Calculated properties

aqueous cleavage of the Si-H bond of SiH-H on an edge of a ten-atom cage cut from silicon and capped with H, as on a (100) face (a cluster model of silicon) by F⁻ with NH4⁺, reactants plus 3 explicit H2O, preformed etchant complex conc. 1 M, direct non-adduct route | ωB97M-V/SMD//B3LYP-D4 (remark: this method missed its lab check) | electronic energy of the reactant complex relative to the isolated reactants -27.6 kJ mol⁻¹ | electronic energy of the transition state relative to the separated reactants (Si-F forms, Si-H breaks and H transfer) 52.6 kJ/mol | electronic energy of the exit-channel complex relative to the separated-reactant asymptote -61.2 kJ mol⁻¹
baddeleyite-type HfO2, nearest-neighbor W_Hf–Lu_Hf pair, charge 0, spin 1/2, about C1 symmetry, nucleus: Hf with 7 O at 2.04 to 2.23 Å, 3.41 Å from the atom with the most spin | r2SCAN on HSE06 geometries | net spin within the atom's Voronoi cell 0.007 electrons
AlOF in amorphous form, ligand transfer F* + HCOOH → HCOO* + HF, which hands HCOO to a top Al atom (originally bonded to 4 F and 2 O), 1.39 nm² slab cell | RPBE//r2SCAN+rVV10 (remark: not checked against measurements; one site of one small amorphous model; other bonds change too; the starting site has a lower form) | adsorption energy before reaction (negative if bound) -1.37 eV | final-state energy before desorption, relative to the separated reactants 0.55 eV
(101)-oriented alpha-cristobalite SiO2 with a silanol number of 4.9 OH/nm2 (all single silanols), reaction Al-O-H* + AlMe3 → Al-O-AlMe2* + CH4 (next cycle's ligand exchange; following O-H* + AlMe3 → O-AlMe2* + CH4 and then O-AlMe2* + H2O → O-AlMe(OH)* + CH4 and then O-AlMe(OH)* + H2O → O-Al(OH)2* + CH4; the grafted Al is bonded to one O and one OH of the surface), A_cell = 1.63 nm² | rev-vdW-DF2//r2SCAN+rVV10 (remark: not checked against measurements; the reference surface relaxed to a lower form; the starting fragment isn't quite the equation's) | reactant adsorption energy (negative if bound) -1.39 eV | final-state energy with the by-product desorbed, referenced to the isolated reactants -1.45 eV | reaction energy from separated reactants to separated products at the most favorable site found -1.72 eV | reaction energy ΔE from non-interacting reactants to adsorbed products, desorption not included -1.63 eV | gaseous product desorption energy 0.18 eV
amorphous LaAlO3, one Kr atom, at one cell's bottleneck, in a ring of 5 Al and 5 O atoms, centred 1.62 Å from the nearest atom of the undisturbed glass, closest contact Kr to O 2.56 Å | transition-state theory on r2SCAN+rVV10 (remark: not checked against measurements; a learned potential made the glass; bonds of the glass change; a lower path may be missing; uncertain by an order of magnitude or more; a real film may be far more permeable) | log10 of that cell's dilute-gas permeability in mol/(m s Pa) at 25 °C -90.0 | log10 of that cell's dilute-gas permeability in mol/(m s Pa) at 200 °C -62.1 | log10 of that cell's dilute-gas permeability in mol/(m s Pa) at 400 °C -48.0
β-Ga2O3 [C2/m], Fe on Ga's site next to Mg on Ga's site, in its lowest form at each charge | DD-r2SCAN (remark: the supercell may bias an open shell's anisotropy; not checked against measurements) | biaxial strain coefficient of the formation energy, (001) plane, tensile strain positive, charge state q = 0 -41 meV/% | strain coefficient of the formation energy for uniaxial stress along [100], tension positive, charge state q = 0 -41 meV/%
initially bare rutile GeO2(110), after adsorbing 2.8 HBr per nm², 1.07 nm² cell | r2SCAN+rVV10 (remark: sensitive to the slab's thickness) | back bonds broken per computational cell 0
a 4-atom Ti cluster on bare CoSi2(111), ending in a Si-Co-Si trilayer, lowest form found, unreacted with the surface | RPBE (remark: the same calculation in r2SCAN+rVV10 missed its lab check; the flat form isn't level) | average adatom–adatom binding energy per atom of the cluster, isolated-adatom reference (positive = attractive) -0.90 eV | per-atom energy with the bulk metal as zero -0.30 eV | energy released per atom on forming the adsorbed cluster from free gas-phase atoms (positive if exothermic) 5.11 eV | fragmentation energy, N → 2 + 2 atoms, both fragments adsorbed 0.21 eV
zincblende GaAs [F-43m], nearest-neighbor v_Ga–Si_Ga pair, charge -1, spin 1/2, about C1 symmetry, nucleus: As with 3 Ga at 2.42 to 2.46 Å, 3.6 Å from the atom with the most spin | PBEsol on HSE06 geometries (remark: the isotropic part lacks core polarization; in a test radical the isotropic part was over 25% off the all-electron value) | ⁷⁵As isotropic hyperfine coupling constant a_iso 172 MHz | ⁷⁵As anisotropic HFCC (A∥ − A_iso)/2 30.6 MHz
bare Cu(111), C atom (bonded to 3 H and Si; one of 3 alike) of intact adsorbed SiMe3(OH), coverage 1.14 per nm² | r2SCAN ΔSCF on r2SCAN+rVV10 geometries (remark: not checked against measurements; the hole is probably overscreened in this small cell) | core-level C 1s binding-energy shift (relative to C bonded to 3 H and Si in gaseous SiMe3(OH), after adding the adsorbate-free surface's work function) -0.76 eV | final-state (screening) part of the C 1s shift (relative to C bonded to 3 H and Si in gaseous SiMe3(OH), after adding the adsorbate-free surface's work function) -1.84 eV
gaseous InMe(NHtBu), name: (tert-butylamido)(methyl)indium | G0W0@ωB97X-D3(BJ)//ωB97X-D3(BJ) (remark: not checked against measurements) | binding energy of occupied level 19, counted from the highest, with levels of like energy grouped 24.0 eV | binding energy of occupied level 20, counted from the highest, with levels of like energy grouped 24.2 eV | binding energy of occupied level 21, counted from the highest, with levels of like energy grouped 26.8 eV
amorphous In-Zn oxide (In:Zn = 5:1), Zn atom (neighbours O at 1.87, 1.92, 1.96 and 2.21 Å; nearest metal Zn at 2.60 Å; 2.49 Å from the defect) at an O vacancy (charge +2; the missing O was bonded to 1 In and 2 Zn; nearest metals In at 2.2 Å, Zn at 2.3 Å, Zn at 2.5 Å, In at 3.2 Å and In at 3.7 Å) | HSE06 ΔSCF on r2SCAN geometries (remark: not checked against measurements; a learned potential made the glass; without the cell's charged background, about 0.2 eV higher per unit of positive charge) | Zn 2p binding energy relative to the average for zinc in the defect-free film 0.45 eV
interstitial H at the Σ5 (310)[001] symmetric tilt grain boundary in θ-CuAl2, 2.2 solute atoms per nm² | r2SCAN meta-GGA (remark: may include another fault beside the boundary; the solute's site lies off the boundary plane) | shortest H-Al contact 1.72 Å | Bader charge on the hydrogen solute -0.90 e | extra boundary-normal displacement of the grains compared with the clean boundary (positive = expansion) 0.07 Å
amorphous SiOCN containing 11 atomic percent hydrogen (modeled as Si40O40N18C10H14), reaction Si-N + H2S → Si-SH + H-N of one molecule with one Si-N bond, once reacted, for a typical 1.74 Å bond whose attacked Si has 2 O and 2 N neighbours and whose leaving N has 3 Si neighbours at 107° and 124° to the bond | r2SCAN+rVV10 (remark: the glass is a bond-switching model) | Bader atomic charge Q of the attacked silicon centre 3.06 e | QTAIM charge of the leaving N atom -1.97 e | partial charge (Bader) on the molecule's S -0.62 e | Bader effective charge of the H atom that undergoes transfer 0.43 e
NiAl3 [Pnma], complex of one Ni atom on an Al site and one Al vacancy | RPBE (remark: the same calculation in r2SCAN missed its lab check on diffusion in compounds; its lowest form is Ni vacancy plus 2 × Ni on Al's site; a lower path may exist; the path runs obliquely to this direction) | activation energy for migration along [010] 1.02 eV | activation energy for diffusion along b (formation + migration), stoichiometric crystal at 300 °C 3.14 eV | E_m (∥ b) from the lowest metastable minimum on the path 0.90 eV | E_TS for migration along [010], with the unreconstructed defect as the energy zero 0.87 eV
non-defective Hf–O bond near the amorphous HfO2/1L-WSe2 interface, 2.4 Å into the amorphous HfO2 from interface 1, total charge 0, reaction: Hf-O + HF → Hf-F + H-O | HISS (remark: one path at one site in one model; not checked against measurements) | activation energy of the forward reaction 1.09 eV | activation energy for the reverse reaction, E_a,r 1.39 eV | energy of reaction (final minus initial state) -0.30 eV
amorphous oxide of Ga and Zn in the atomic ratio 1:1, O atom (bonded to 2 Ga and 1 Zn at 1.82 to 2.05 Å), defect-free quenched configuration #5 | r2SCAN with semicore states (remark: such values missed their lab check; a learned potential made the glass) | NQCC C_Q for ¹⁷O 5.46 MHz
amorphous oxide of In and Zn in the atomic ratio 1:2, O atom (bonded to 1 In and 3 Zn at 1.91 to 2.40 Å), defect-free quenched configuration #3 | r2SCAN with semicore states (remark: such values missed their lab check; a learned potential made the glass) | NQCC C_Q for ¹⁷O 3.08 MHz
AlN(10-10) surface with one OH on every surface Al atom and one H on every surface N atom, etch step *Al + *NH + HCl(g) + H2O(g) → *Al-Cl + *NH-H + H2O(g) (HCl splitting its H-Cl bond over Al and NH, with H2O as the proton's relay), A_cell = 0.93 nm² | HSE06-D3(BJ)//r2SCAN+rVV10 (remark: not checked against measurements; a higher saddle may lie on the way; a lower path may exist; the saddle covers only a later part of the step; the surface is metastable, as it has a lower form) | E(TS) − E(adsorbed reactants) 2.30 eV | TS energy relative to isolated reactants 1.29 eV
cleavage of cyclo[CH(SiCl)CHCHCHCH]* to cyclo[CH(Si)CHCHCHCH]* + Cl* on HfSi(210), Si termination, with axis lengths b < c < a | optB88-vdW//rev-vdW-DF2 (remark: not checked against measurements) | reaction energy at infinite separation of the adsorbed species 0.16 eV
coherently strained Al0.25Ga0.75N on GaN(0001), interstitial H (charge +1; 5.3 Å into the Al0.25Ga0.75N from the interface at the Ga face (0001) of GaN; nearest its centre are H at 0.0 Å, N at 1.0 Å and Al at 2.0 Å) in a stack | PBEsol on HSE06 geometries (remark: atoms' shifts narrowly missed their lab check; one small model of the interface; the alloy is an ordered stand-in) | initial-state N 1s binding energy shift due to the defect, for a single atom 1.0 Å from the defect centre 0.85 eV | initial-state Al 2p binding energy shift due to the defect, for a single atom 2.0 Å from the defect centre 0.94 eV | defect-induced Ga 2p XPS binding energy shift in the initial-state approximation, averaged over 3 atoms located 2.4 Å from the center of the defect 0.30 eV | defect-induced N 1s XPS binding energy shift in the initial-state approximation, averaged over 3 atoms located 2.6 Å from the center of the defect 0.40 eV | defect-induced N 1s XPS binding energy shift in the initial-state approximation, averaged over 6 atoms located 3.3 Å from the center of the defect 0.29 eV | defect-induced Ga 2p XPS binding energy shift in the initial-state approximation, averaged over 2 atoms located 3.4 Å from the center of the defect 0.28 eV
β-Si3N4(10-10) with 4.5 NH2 and 4.5 NH per nm², band of the scissor of NH2 bonded to Hf and Si (mixed with the scissor of NH2 bonded to Si; one mode per cell) at the reacting site after the step N-H* + Hf(NMe2)4 → N-Hf(NMe2)3* + HNMe2, 1.3 nm² cell | r2SCAN+rVV10 (remark: not checked against measurements; the product may have lower forms) | per-cell infrared absorption intensity for light polarized normal to the surface 1.7 km/mol
amorphous oxide of Ga and Zn in the atomic ratio 2:1, O atom (bonded to 2 Ga and 1 Zn; 2.81 Å from the defect) at an O vacancy holding one H (charge +1; as H on metal; the missing O was bonded to 2 Ga and 1 Zn; nearest metals Ga at 1.9 Å, Zn at 2.0 Å, Ga at 2.5 Å, Ga at 2.5 Å and Zn at 3.5 Å) | HSE06 on r2SCAN geometries (remark: such values missed their lab check; a learned potential made the glass; includes a lasting rearrangement of the glass) | NQCC C_Q for ¹⁷O 5.25 MHz
an SnS-type monolayer of SnGeSeTe (Ge and Se above, Sn and Te below), relaxed from a polar start | DFT-LDA (remark: not checked against measurements; another form is lower than the polar one) | armchair lattice parameter a_ac 4.467 Å | unit-cell length along the zig-zag direction 4.147 Å | thickness measured from the bottom atomic plane to the top atomic plane 2.80 Å | polar shift of the metal sublattice along the armchair direction 0.344 Å | voltage of the top-side vacuum with respect to the bottom-side vacuum -0.353 V
amorphous oxide of In and Zn in the atomic ratio 2:1, O atom (of a hydroxyl; neighbours In at 2.07 Å (which has 5 O), In at 2.15 Å (6 O); H at 0.989 Å; 0.99 Å from the defect) at interstitial H (charge +1; as a hydroxyl; nearest metals Zn at 2.4 Å, In at 2.6 Å, In at 2.7 Å, In at 2.7 Å and Zn at 3.0 Å) | r2SCAN meta-GGA (remark: such values missed their lab check; a learned potential made the glass; includes a lasting rearrangement of the glass; the sign means little, as η is near 1) | NQCC C_Q for ¹⁷O 6.04 MHz | EFG tensor asymmetry 0.85
elementary step Ni(CH2CHCH2)* + * → Ni(CH2CHCH)* + H* on Ni2Al3(10-11) with Al termination | rev-vdW-DF2 | TS C···H distance (bond cleavage) 1.66 Å | magnitude of the TS imaginary frequency with the slab atoms held fixed 1075 1/cm | total net Bader charge of the adsorbed species in the TS geometry -2.87 e | zero-point vibrational energy correction to the forward reaction barrier -0.20 eV
gas-phase reaction Pd(C5Me5)2 → Pd(C5Me5) + C5Me5 | a collision-limit estimate on r2SCAN-D4//PBE0-D3(BJ) (remark: not checked against measurements; a ground state's spin is unsure) | log10 of an upper bound on the high-pressure rate constant in s⁻¹ at 200 °C -7.5 | log10 of an upper bound on the high-pressure rate constant in s⁻¹ at 300 °C -2.5 | log10 of an upper bound on the high-pressure rate constant in s⁻¹ at 400 °C 1.0
corundum (Al2O3), nearest-neighbor Cl_O–Ca_Al pair, charge +1, spin 1/2, about C1 symmetry, nucleus: Ca with 7 O at 2.09 to 2.86 Å and 1 Cl at 2.51 Å, part of the defect, 4.0 Å from the atom with the most spin | PBEsol on HSE06 geometries | C_Q(⁴³Ca) -5.03 MHz | net spin within the atom's Voronoi cell 0.019 electrons
4H-SiC [P63mc], nearest-neighbor Cl_C–C_Si pair, 4H polytype, charge +2, spin 1/2, on the hexagonal site of Si and the quasi-cubic site of C, about Cs symmetry, nucleus: C with 3 C at 1.56 to 1.57 Å, part of the defect and with the most spin | r2SCAN on HSE06 geometries (remark: in a test radical the isotropic part was over 25% off the all-electron value) | carbon-13 contact hyperfine coupling 158 MHz | b(¹³C) (where A∥ = a + 2b) 64.7 MHz
Ge(110), with one H on each top Ge atom, etch step (*Ge)(*GeH)GeBr2 + HBr(g) → (*Ge)GeBr3 + *GeH2 (HBr breaking the Ge-Ge chain bond; once the site has reacted with 1 HBr), 1.36 nm² cell | r2SCAN+rVV10 (remark: other bonds change too) | change in the slab's outward dipole per simulation cell on going from the unreacted surface to the saddle point -0.55 e Å | q_Hirshfeld(reacting Br, TS) -0.11 e | q_Hirshfeld(reacting H, TS) -0.01 e
defect complex of N_O and H near the interface of amorphous HfO2 on amorphous InGaZn4O7, 0.5 Å from interface 1 on the amorphous InGaZn4O7 side | HISS (remark: one site in one model; the defect moves or rebonds away from this site; the passivant doesn't stay bonded at the defect; a nearby site is lower; a lower state of another sort isn't counted; includes a wider rearrangement of the stack; its depth differs with its charge; not checked against measurements) | binding energy of H relative to a free H atom (positive if bound), charge state +4 before and after binding 3.72 eV
wurtzite GaN [P63mc], Ca on Ga's site next to Cd on Ga's site, net spin 1 μB at charge -1 and 0 μB at charge -2, in a metastable form at charge -2 | HSE06 hybrid DFT (remark: the pair isn't bound at some charges; such values missed their lab check) | emission bandwidth at 0 K for electron capture by a center of charge -1 0.38 eV | full width at half maximum of the emission band at 0 K for hole capture at charge -2 0.34 eV